a single Rh adatom at a close-packed step of Cu(100) by transition-state theory on RPBE with r²SCAN+rVV10's prefactor (remark: the same calculation in r2SCAN+rVV10 missed its lab check on barriers; the adatom is metastable, as it's lower once it enters or rearranges the surface) -> terrace hopping rate per path at 25 °C 0.010 s⁻¹, terrace hopping rate per path at 100 °C 8.6 s⁻¹, terrace hopping rate per path at 250 °C 19000 s⁻¹, terrace hopping rate per path at 400 °C 1.4e+06 s⁻¹
a single Rh adatom at an A step (with a square microfacet), with Sb in every second site of its edge, of Rh(111) by transition-state theory on r²SCAN+rVV10 with PBEsol's prefactor (remark: this method missed its lab check on barriers; the adatom is metastable, as it's lower once it enters or rearranges the surface; the slab's magnetism may be an artefact; the added element's arrangement is assumed) -> terrace hopping rate per path at 25 °C 2.7e+10 s⁻¹, terrace hopping rate per path at 100 °C 6.2e+10 s⁻¹